Simulation summary

At the r²SCAN on HSE06 geometries level, the silicon-tantalum pair (Si_Hf–Ta_Hf) in m-HfO2 (charge 0, spin 1/2, about C1 symmetry, nucleus: Si with 3 O at 1.67 to 1.70 Å, part of the defect and with the most spin) shows a site spin magnetisation (Voronoi-cell integration) of 0.603 electrons.